First-principles data

zinc orthosilicate phase II, Cd<sub>Si</sub> center, 1 in 4 by DFT-r2SCAN -> total magnetic moment per cell 2 μ_B, highest spin magnetic moment among all atomic sites 0.345 μ_B